First-principles data

[r²SCAN] K3Sc3Te5Se in Cm: average bond length from Se to its 3 closest atoms = 2.757 angstrom, average bond length from Te to its 3 closest atoms = 2.963 angstrom
[HSE06+D3] Al2SeSCl2 in P-1: average bond length from Se to its 3 closest atoms = 2.426 angstrom
[r²SCAN] BeAl2Te2Se2 in P1: average bond length from Se to its 3 closest atoms = 2.372 angstrom
[r2SCAN+D3(BJ)] Ga4Te5Se in Cm: average bond length from Se to its 3 closest atoms = 2.593 angstrom, average bond length from Te to its 3 closest atoms = 2.695 angstrom
[r²SCAN] WAlSe2S2 in Cmmm: average bond length from Se to its 3 closest atoms = 2.580 angstrom
[r2SCAN+D3(BJ)] ordered SnS1.5Se0.5 in C2/m: average bond length from Se to its 3 closest atoms = 2.682 angstrom
[r2SCAN+D3(BJ)] Hf3TaS6TeSe in Cm: average bond length from Se to its 3 closest atoms = 2.644 angstrom, average bond length from Te to its 3 closest atoms = 2.839 angstrom
[r²SCAN] AgAlGeSe2S2 in C2: average bond length from Se to its 3 closest atoms = 2.477 angstrom, average bond length from S to its 3 closest atoms = 2.358 angstrom
[r²SCAN] CsBiSeS in Cm: average bond length from Se to its 3 closest atoms = 2.974 angstrom, average bond length from S to its 3 closest atoms = 2.875 angstrom
[r²SCAN] Li2AcAlSe3S in Cm: average bond length from Se to its 3 closest atoms = 2.520 angstrom
[r2SCAN+rVV10] Sn2PtSe5S in Cm: average bond length from Se to its 3 closest atoms = 2.639 angstrom, average bond length from S to its 3 closest atoms = 2.529 angstrom
[r2SCAN+D3(BJ)] W4Se3S3Te2 in P1: average bond length from Se to its 3 closest atoms = 2.531 angstrom
[r2SCAN+D3(BJ)] ordered In0.5Ga0.5Se0.75Te0.25 in Cm: average bond length from Se to its 3 closest atoms = 2.574 angstrom
[r2SCAN+D3(BJ)] PdNb2S4Se2 in C2/m: average bond length from Se to its 3 closest atoms = 2.566 angstrom
[r2SCAN+rVV10] ordered Sn0.5Ge0.5Se0.25S0.5Te0.25 in Pm: average bond length from Se to its 3 closest atoms = 2.648 angstrom, average bond length from S to its 3 closest atoms = 2.547 angstrom
[GGA-PBEsol] Pt3S2Se2Te2 in Cm: average bond length from Se to its 3 closest atoms = 2.552 angstrom
[r²SCAN] ordered AuGaSe1.5S0.5 in Cm: average bond length from Se to its 3 closest atoms = 2.465 angstrom, average bond length from S to its 3 closest atoms = 2.351 angstrom
[HSE] Rb2Zn2OSe2 in C2/m: average bond length from Se to its 3 closest atoms = 2.552 angstrom
[r²SCAN] KCd2InTeSe3 in Cm: average bond length from Se to its 3 closest atoms = 2.660 angstrom, average bond length from Te to its 3 closest atoms = 2.862 angstrom
[r2SCAN+D3(BJ)] ordered In0.5Ga0.5S0.25Te0.25Se0.5 in Pm: average bond length from Se to its 3 closest atoms = 2.560 angstrom, average bond length from Te to its 3 closest atoms = 2.738 angstrom
[GGA-PBEsol] Bi2InTeSe3Cl in Cm: average bond length from Se to its 3 closest atoms = 2.801 angstrom, average bond length from Te to its 3 closest atoms = 2.941 angstrom
[r²SCAN] MgGa2SeSTe2 in P1: average bond length from Se to its 3 closest atoms = 2.499 angstrom